{"formula": "zinc-blende Si₀.₅Ge₀.₅", "sg": "F4̄3m", "case": "(1 1 0) surface, 7.9 Å film, hydrogen-capped", "observed": "Si0.5Ge0.5 (alloy, amorphous): optical gap = 1.45 eV (film, hydrogenated a-Si,Ge:H, about 50 at.% Ge, glow discharge, Tauc plot)", "xc": "PBE0@PBE", "calculated energy band gap [eV]": 2.61}
{"formula": "MnP", "sg": "Pnma", "case": "(001) surface, 8.7 Å film", "xc": "PET-MAD-S 1.6 (machine-learned potential)", "γ_surf [J/m²]": 2.57}
{"formula": "hcp Re", "sg": "P63/mmc", "case": "(11-20) surface, 4.1 Å film", "xc": "PET-MAD-S 1.6 (machine-learned potential)", "γ_surf [J/m²]": 3.46}
{"formula": "monoclinic K₂O₄W", "sg": "C2/m", "xc": "PBE0@PBE", "calculated energy band gap [eV]": 6.96}
{"formula": "PbSiGe2", "sg": "R3m", "case": "(11-20) surface, 10.4 Å film", "xc": "PBEsol", "average nearest-neighbor distance [Å]": 2.488, "geometric slab thickness excluding atomic radii [Å]": 9.543, "closest atom–atom distance [Å]": 2.408}
{"formula": "MgZn3S4", "sg": "P3m1", "case": "neutral Zn vacancy (site 1 of 3), 32-atom cell", "xc": "PBEsol", "remark": "doubtful: the moment doesn't fit the electron count, so bands are partly filled on this k-mesh", "net magnetic moment of the simulation cell (spin only) [μ_B]": 1.477, "largest local magnetic moment (spin contribution) [μ_B]": 0.183}
{"formula": "monoclinic ordered MoS₀.₂₅Se₀.₂₅Te₁.₅", "sg": "Pm", "case": "Sb_Te (site 1 of 6), 8.33% Sb", "xc": "rev-vdW-DF2", "lattice constant a [Å]": 6.001, "lattice constant b [Å]": 3.466, "lattice constant c [Å]": 13.56, "average distance from the dopant site to its 3 nearest neighbors [Å]": 2.740, "ΔV/V (per-atom volumes) [%]": -1.579}
{"formula": "6R-I₂Pb", "case": "isolated sheet, 4 layers", "xc": "r2SCAN+D3(BJ)", "conduction band minimum below the vacuum level [eV]": 3.68}
{"formula": "CoCuAl", "sg": "F-43m", "xc": "PBEsol", "elastic stiffness c44 [GPa]": 13.32}
{"formula": "orthorhombic In₂Te₃", "sg": "Imm2", "observed": "In2Te3 (fcc, F-43m): density = 5.78 g/cm³", "xc": "PBE", "lattice constant a [Å]": 4.459, "lattice constant b [Å]": 13.39, "lattice constant c [Å]": 6.382, "crystallographic density Dx [g/cm³]": 5.337, "average nearest-neighbor distance [Å]": 2.810, "average distance from Te to its 2 nearest neighbors [Å]": 2.845}
{"formula": "Sn2S3Se", "sg": "Cm", "xc": "rev-vdW-DF2", "E_form [eV per atom]": -0.46}
{"formula": "monoclinic NiPtRu₂", "sg": "Cm", "case": "(0 1 0) surface, 6.6 Å film", "xc": "PBEsol", "γ_surf [J/m²]": 2.94}
{"formula": "MgAg", "sg": "P4/mmm", "case": "Pt substituting for Ag, under +1.5% of biaxial strain in the (001) plane, 1 in 16", "xc": "PBE", "electronic density of states near the Fermi level (within about 0.4 eV) [states/eV per atom]": 0.320}
{"formula": "monoclinic ordered Sn₀.₁₂₅Si₀.₈₇₅", "sg": "Cm", "xc": "GFN1-xTB (tight binding)", "volume per atom [Å3/atom]": 23.0}
{"formula": "trigonal Cd₃SSe₂", "sg": "P3̄m1", "case": "neutral V_S, 24-atom cell", "xc": "PBEsol", "average outward relaxation of the first-neighbor shell around the defect [Å]": 0.079, "greatest distance moved by any host atom [Å]": 0.094}
{"formula": "CdSiBi2", "sg": "I-42d", "xc": "PBEsol", "volume per atom [Å3/atom]": 33.0}
{"formula": "OZn", "case": "(101̄0) surface, 5.7 Å film", "xc": "MACE-MPA-0+D3(BJ) (machine-learned potential)", "γ_surf [J/m²]": 1.12}
{"formula": "monoclinic GaH₂O₄Y", "sg": "Pm", "xc": "MACE-MPA-0 (machine-learned potential)", "Hill shear modulus [GPa]": 49.78, "aggregate Young's modulus Y (VRH) [GPa]": 130.5, "highest Γ-point phonon frequency of the simulation cell [cm⁻¹]": 2868, "mixing energy relative to HYO₂ and HGaO₂ in the Pmn21 structure [meV atom⁻¹]": 66.42, "Poisson's ratio from the Hill-averaged bulk and shear moduli": 0.311, "isotropic aggregate VP [km/s]": 6.251}
{"formula": "monoclinic AsNbP", "sg": "C2/m", "xc": "r2SCAN", "lattice constant a [Å]": 9.175, "lattice constant b [Å]": 3.374, "lattice constant c [Å]": 7.642, "crystallographic density Dx [g/cm³]": 6.463, "average nearest-neighbor distance [Å]": 2.494, "β (conventional cell) [degrees]": 120.3}
{"formula": "orthorhombic IIn", "sg": "Cmcm", "case": "(0 0 1) surface, 9.3 Å film", "xc": "PBEsol", "γ_surf [J/m²]": 0.19}
{"formula": "orthorhombic CaO₃Se", "sg": "Pnma", "case": "(1 1 0) surface, 7.8 Å film", "xc": "PBE", "γ_surf [J/m²]": 0.41}
{"formula": "trigonal ordered PtS₀.₅TeSe₀.₅", "sg": "P3m1", "case": "P_S, 1 in 4", "xc": "LDA", "electronic density of states near the Fermi level (within about 0.4 eV) [states/eV per atom]": 0.276}
{"formula": "cubic ordered Cd₀.₅Zn₀.₅In₂O₄", "sg": "F4̄3m", "case": "N_O (next to 1 Cd and 3 In), 12.5% N", "xc": "PBEsol", "net magnetic moment of the simulation cell (spin only) [μ_B]": 1, "largest local magnetic moment (spin contribution) [μ_B]": 0.421}
{"formula": "Al3Cu", "sg": "Pm-3m", "xc": "PBEsol", "K0 [GPa]": 101}
{"formula": "rutile O₂W", "sg": "P4₂/mnm", "case": "(1 0 0) surface, 10.0 Å film", "xc": "WC", "electronic density of states near the Fermi level (within about 0.2 eV) [states/eV per atom]": 0.324}
{"formula": "t-Te", "case": "(0001) surface, 8.0 Å film", "xc": "PBE+D3(BJ)", "γ_surf [J/m²]": 0.86}
{"formula": "α-OPb", "case": "isolated sheet, 2 layers", "xc": "rev-vdW-DF2", "ionization potential [eV]": 4.52}
{"formula": "Mg3GaAlO6", "sg": "R3m", "case": "N substituting for O (site 4 of 6), 1 in 24", "xc": "HSE06", "remark": "doubtful", "calculated widest DOS gap near the Fermi level EF [eV]": 2.737}
{"formula": "K2Be2AsP", "sg": "P-6m2", "case": "neutral Be-on-As antisite, 24-atom cell", "xc": "PBEsol", "average outward relaxation of the first-neighbor shell around the defect [Å]": 0.015, "greatest distance moved by any host atom [Å]": 0.015}
{"formula": "ZrTiSi2", "sg": "Pmn21", "case": "Ge substituting for Si (next to 2 Si, 4 Ti and 3 Zr), 6.25% Ge", "xc": "LDA", "electronic density of states near the Fermi level (within about 0.4 eV) [states/eV per atom]": 0.351}
{"formula": "tetragonal GeO₂", "case": "(0 0 1) surface, 5.8 Å film", "xc": "PBE", "average nearest-neighbor distance [Å]": 1.819, "geometric slab thickness excluding atomic radii [Å]": 6.328, "closest atom–atom distance [Å]": 1.819}
{"formula": "AlGa3P2As2", "sg": "Pm", "xc": "LDA", "volume per atom [Å3/atom]": 21.2}